First-principles data

| Compound | Symmetry | System | Theory | Remark | Result |
|---|---|---|---|---|---|
| amorphous indium gallium zinc oxide with an atomic ratio of In:Ga:Zn = 2:1:3 | - | O atom (bonded to 1 In and 2 Zn; to 1 In and 3 Zn without the defect; 3.24 Å from the defect) at an O vacancy (charge 0; the missing O was bonded to 3 In and 1 Zn; nearest metals In at 2.2 Å, In at 2.3 Å, Zn at 2.4 Å, Zn at 3.2 Å and Zn at 3.2 Å) | HSE06 on r2SCAN geometries | such values missed their lab check; a learned potential made the glass; it may ionize in a larger cell; includes a lasting rearrangement of the glass | nuclear quadrupole coupling constant C_Q of ¹⁷O -2.09 MHz |
| β-Ga2O3 | C2/m | Fe on Ga's site next to interstitial H, on the Ga site with 6 O neighbours at a mean 2.00 Å, net spin 4 μB at charge +2 and 5 μB at charge +1 | DD-r2SCAN | the pair isn't bound at some charges; such values missed their lab check | photon energy of vertical emission on electron capture at charge +2, if radiative 3.80 eV |
| ordered ZnSe0.25S0.75 | P-43m | Si_{Zn} defect, ordered compound, μi set to the pure elements | hybrid DFT (HSE06) | not checked against measurements | defect formation energy at mid-gap 2.03 eV; favored charge state for the Fermi level at the gap center 2 e; formation energy (charge +2, Fermi level at VBM) -1.00 eV; formation energy (charge 0, Fermi level at VBM) 3.29 eV |
| amorphous indium gallium zinc oxide with an atomic ratio of In:Ga:Zn = 3:1:1 | - | In atom (bonded to 6 O; 2.91 Å from the defect) (the lower in coupling of 2 such) at interstitial H (charge +1; as a hydroxyl; nearest metals Ga at 2.4 Å, In at 2.6 Å, Ga at 2.6 Å, In at 2.9 Å and In at 2.9 Å) | HSE06 on r2SCAN geometries | such values missed their lab check, which had only other elements; a learned potential made the glass | ¹¹⁵In C_Q -298 MHz |
| pristine GaAs(110) | - | band of the rock of CH3 bonded to Si (the highest in wavenumber of 3 such; 3 modes per cell) at the reacting site after the step SiMe3(NMe2) → SiMe3* + NMe2*, cell area 1.4 nm² | DFT-PBEsol | the product may have lower forms | intensity-weighted mean harmonic frequency 814 cm⁻¹ |
| amorphous In-Ga-Zn oxide (In:Ga:Zn = 4:1:1) | - | O atom (bonded to 2 In and 1 Ga; 2.54 Å from the defect) at an O vacancy holding one H (charge -1; as H on metal; the missing O was bonded to 2 In, 1 Ga and 1 Zn; nearest metals In at 1.7 Å, Ga at 1.8 Å, Zn at 2.3 Å, In at 2.5 Å and Zn at 3.8 Å) | LAK on r2SCAN geometries | such values missed their lab check; a learned potential made the glass; metals trap two of the electrons, and in HSE06 such forms are almost never as stable as charge +1 | nuclear quadrupole coupling constant C_Q of ¹⁷O 5.59 MHz |
| c-BAs | - | As_{B} defect, N↑ − N↓ equivalent to 0 μB at q = +2 and 1 μB at q = +1 | HISS | this method missed its lab check | E(+2/+1) - E_VBM 1.14 eV; E_CBM - E(+2/+1) 1.01 eV |
| amorphous Ga-Zn mixed oxide with a molar Ga-to-Zn ratio of 2:1 | - | O atom (bonded to 2 Ga and 1 Zn; 3.24 Å from the defect) at an O vacancy (charge +2; the missing O was bonded to 2 Ga and 1 Zn; nearest metals Ga at 1.9 Å, Ga at 2.2 Å, Zn at 2.5 Å, Ga at 3.4 Å and Ga at 3.5 Å) | DFT (r2SCAN) | such values missed their lab check; a learned potential made the glass | nuclear quadrupole coupling constant C_Q of ¹⁷O 5.03 MHz; ηQ 0.55 |
| hexagonal La2O3 | P-3m1 | Ni_{La} defect, N↑ − N↓ equivalent to 5 μB at q = +2 and 4 μB at q = +1 | DD-r2SCAN | the same atoms are lower as another defect; the spin is unsure; one vibration describes it poorly; such values missed their lab check | HR factor, q = +2, starting at the q = +1 geometry 51; effective phonon frequency ħΩ for charge state +2 in the +2/+1 configuration coordinate diagram 16 meV; HR factor, q = +1, starting at the q = +2 geometry 55; effective phonon frequency ħΩ for charge state +1 in the +2/+1 configuration coordinate diagram 20 meV; emission bandwidth at 0 K for electron capture by a center of charge +2 0.44 eV |
| 4H-SiC | - | B_{Si}-Mg_{Si}, both defects at cubic (k) sites of the Si sublattice, net magnetic moment 2 μB when the charge is +1 and 3 μB when it is 0 | HISS | the spin is unsure; a lower electronic state was found; such values missed their lab check | photon energy of vertical emission on electron capture at charge +1, if radiative 0.75 eV; vertical absorption energy for exciting a valence band electron to the defect at charge +1 2.93 eV |
| pristine rutile SnO2(110) | - | etch step CCl4(g) → CCl3 (near the surface, with no covalent bond to it) + Cl (on 1 Sn), where the CCl3 is held as a cation (CCl4 breaking its C-Cl bond), 1.29 nm² surface cell | r2SCAN+rVV10 | sensitive to the slab's thickness | chlorine–carbon separation in the transition state for the bond that breaks 2.67 Å |
| aqueous conversion of [TaO(H2SiO4)(OH)3(H2O)]²⁻ (distorted octahedral, singlet, ligand bound by 1 O, protonated at O ×2) to [TaO(H2SiO4)(OH)3]²⁻ (octahedral, singlet, ligand bound by 2 O, protonated at O ×2) | - | balanced by liquid water; ligand, in any protonation state: silicate | PBE0-D3(BJ)/SMD//B3LYP-D4 with no outer waters | not checked against measurements | standard-state Gibbs free energy change (25 °C) 5.5 kJ/mol |
| cubic Y2O3 | - | Bi_{Y} defect, Y site in a shell of 6 O, mean radius 2.28 Å, charge states -1 and -2 with net moments of 1 μB and 0 μB respectively, the -2 state being metastable | HISS | one charge is never the lowest (negative U); the host also self-traps holes; such values missed their lab check | classical (Franck-Condon) emission energy for radiative hole capture at charge -2 3.89 eV |
| amorphous In-Zn mixed oxide with a molar In-to-Zn ratio of 1:2 | - | O atom (bonded to 2 In and 2 Zn; 3.59 Å from the defect) at an O vacancy holding one H (charge -1; as H on metal; the missing O was bonded to 2 In and 2 Zn; nearest metals In at 1.9 Å, Zn at 2.1 Å, Zn at 2.1 Å, In at 2.2 Å and Zn at 3.5 Å) | DFT (r2SCAN) | such values missed their lab check; a learned potential made the glass; it may ionize in a larger cell; metals trap two of the electrons, and in HSE06 such forms are almost never as stable as charge +1 | nuclear quadrupole coupling constant C_Q of ¹⁷O 1.62 MHz; ηQ 0.53 |
| amorphous In2O3 | - | In atom (bonded to 6 O at 2.08 to 2.48 Å), defect-free, quenched sample 5 | LAK on r2SCAN geometries | such values missed their lab check, which had only other elements; a learned potential made the glass | ¹¹⁵In C_Q 216 MHz |
| alpha-Al2O3 | - | Ge_{Al}-N_{O}, charge -1, spin 1/2, about C1 symmetry, nucleus: Ge with 1 N at 1.79 Å and 4 O at 1.98 to 2.21 Å, part of the defect and with the most spin | PBEsol on HSE06 geometries | this charge is never the stable one; the isotropic part lacks core polarization | isotropic hyperfine coupling A_iso of the ⁷³Ge nucleus -1182 MHz; ⁷³Ge anisotropic hf coupling A_aniso (A∥ = A_iso + 2A_aniso) -10.1 MHz |